We ran DFT (PBEsol) on Ti4FeZn in No. 123 and found that its volume is 15 Å³ per atom.

When WAl5 in R32 is calculated with TM, the volume is 15 Å³ per atom.